Calculated properties

Within DFT (r2SCAN), ordered In0.2Ga0.8As [I-4m2, tetragonal] is found to have a lowest optical phonon at the zone centre (negative if imaginary) of 51.80 cm⁻¹, a mean lattice thermal conductivity at 300 K of 21.32 W/(m K), a lattice thermal conductivity across the c axis at 300 K of 24.84 W/(m K) and a mean lattice thermal conductivity at 300 K with a single isotope of each element of 21.61 W/(m K).

K2Mg3SnP4 [C222] was studied in DFT (r2SCAN), where its lowest optical phonon at the zone centre (negative if imaginary) equals 51.44 cm⁻¹, its mean lattice thermal conductivity at 300 K equals 1.494 W/(m K) and its mean lattice thermal conductivity at 300 K with a single isotope of each element equals 1.515 W/(m K).

Within PET-OMAD-S (machine-learned potential), MgAu2Al [Cm, monoclinic] is found to have a lowest optical phonon at the zone centre (negative if imaginary) of 71.81 cm⁻¹.

Ag2Cu3Zn [P4/mmm, tetragonal] was studied in DFT (r2SCAN), where its lowest optical phonon at the zone centre (negative if imaginary) equals 77.26 cm⁻¹.

V3InO6 [R3, rhombohedral] was studied in DFT (r2SCAN), where its lowest optical phonon at the zone centre (negative if imaginary) equals -927.4 cm⁻¹.

Within DFT (r2SCAN), YLiSTe [R-3m, rhombohedral] is found to have a lowest optical phonon at the zone centre (negative if imaginary) of 60.15 cm⁻¹, a mean electronic relative permittivity of 6.114, a long-wavelength refractive index (mean over directions) of 2.473 and a birefringence (extraordinary less ordinary index) of -0.025.

In2AlBP4 [Amm2] was studied in DFT (PBEsol), where its lowest optical phonon at the zone centre (negative if imaginary) equals 53.01 cm⁻¹, its mean lattice thermal conductivity at 300 K equals 13.65 W/(m K) and its mean lattice thermal conductivity at 300 K with a single isotope of each element equals 13.71 W/(m K).

Within MACE-MPA-0 (machine-learned potential), BaIr2O6 [P-31m, trigonal] is found to have a lowest optical phonon at the zone centre (negative if imaginary) of 76.33 cm⁻¹.

gamma-MoC [P-6m2, hexagonal] (biaxially strained by +3% in the (10-10) plane) was studied in hybrid DFT (HSE06), where its lowest optical phonon at the zone centre (negative if imaginary) equals 435.5 cm⁻¹.

Hf3CuAl3Si2 [P-62m, hexagonal] was studied in DFT (PBEsol), where its lowest optical phonon at the zone centre (negative if imaginary) equals 99.82 cm⁻¹.

Zr2CrN [R-3m, rhombohedral] was studied in DFT (r2SCAN), where its lowest optical phonon at the zone centre (negative if imaginary) equals 91.06 cm⁻¹.

Within DFT (PBEsol), Ba3SSe2 [P-3m1] is found to have a lowest optical phonon at the zone centre (negative if imaginary) of 61.77 cm⁻¹, a mean electronic relative permittivity of 5.339, a mean lattice thermal conductivity at 300 K of 4.535 W/(m K), a lattice thermal conductivity across the c axis at 300 K of 4.465 W/(m K), a lattice thermal conductivity along the c axis at 300 K of 4.675 W/(m K) and a mean lattice thermal conductivity at 300 K with a single isotope of each element of 4.586 W/(m K).

HfZrTiS6 [P3m1] (+0.75% uniaxial strain along [11-20]) was studied in rVV10 (remark: doubtful: the cells may differ in a second way, such as a distortion that only some of them made, so their differences needn't come from the stated change), where its lowest optical phonon at the zone centre (negative if imaginary) equals -29.89 cm⁻¹.

GaNbO4 [Cmcm] was studied in DFT (PBEsol), where its lowest optical phonon at the zone centre (negative if imaginary) equals 125.6 cm⁻¹, its mean electronic relative permittivity equals 4.161 and its long-wavelength refractive index (mean over directions) equals 2.040.

CdGaSbSe [R3m] (on the lattice of CdGaAsSe) was studied in DFT (r2SCAN), where its lowest optical phonon at the zone centre (negative if imaginary) equals 27.28 cm⁻¹.

ZrCo2Zn [I4/mmm, tetragonal] (using the VCo2Zn cell parameters) was studied in DFT (r2SCAN), where its lowest optical phonon at the zone centre (negative if imaginary) equals 266.2 cm⁻¹.

Ti3RhZn2 [P4mm, tetragonal] was studied in DFT (r2SCAN), where its lowest optical phonon at the zone centre (negative if imaginary) equals 125.3 cm⁻¹.

Within hybrid DFT (HSE06), La3Au3SbAs2H3 [R3, rhombohedral] is found to have a lowest optical phonon at the zone centre (negative if imaginary) of 53.12 cm⁻¹.

Ti3C2N [I4/mmm, tetragonal] was studied in DFT (PBEsol), where its lowest optical phonon at the zone centre (negative if imaginary) equals 258.2 cm⁻¹, its resistivity from phonons at 300 K (in the basal plane) equals 14.38 μΩ cm, its resistivity from phonons at 300 K (along c) equals 12.97 μΩ cm, its electron-phonon coupling constant λ equals 0.382 and its electrons' mean free path at 300 K equals 8.993 nm.

HfZr2S3Se3 [P3m1, trigonal] (using the TiZr2S3Se3 cell parameters) was studied in r²SCAN+rVV10, where its lowest optical phonon at the zone centre (negative if imaginary) equals 23.30 cm⁻¹.

ICl3 [P-1, triclinic] was studied in PET-OMAD-S+D3(BJ) (machine-learned potential), where its lowest optical phonon at the zone centre (negative if imaginary) equals 52.91 cm⁻¹.

KCsLiVTe4 [I-4, tetragonal] was studied in PET-MAD-S 1.6+D3(BJ) (machine-learned potential), where its lowest optical phonon at the zone centre (negative if imaginary) equals 32.28 cm⁻¹.

CuAlTe2 [I-42d] (+1.5% biaxial strain in the (100) plane) was studied in MACE-MPA-0+D3(BJ) (machine-learned potential), where its lowest optical phonon at the zone centre (negative if imaginary) equals 54.91 cm⁻¹.

Within DFT (PBEsol), RbInTe2 [I4/mcm, tetragonal] is found to have a lowest optical phonon at the zone centre (negative if imaginary) of 43.71 cm⁻¹, a mean lattice thermal conductivity at 300 K of 1.032 W/(m K), a lattice thermal conductivity across the c axis at 300 K of 0.680 W/(m K), a lattice thermal conductivity along the c axis at 300 K of 1.736 W/(m K) and a mean lattice thermal conductivity at 300 K with a single isotope of each element of 1.038 W/(m K).